{"compound": "LuHg", "space_group": "Pm-3m", "system": "on the lattice of LuAu", "method": "PET-MAD-S 1.6 (machine-learned potential)", "shear modulus (Hill average) [GPa]": 35.58, "Young's modulus (Hill average) [GPa]": 96.91, "elastic constant C11 [GPa]": 136.7, "elastic constant C12 [GPa]": 107.3, "elastic constant C44 [GPa]": 63.28, "Poisson's ratio (Hill average)": 0.362}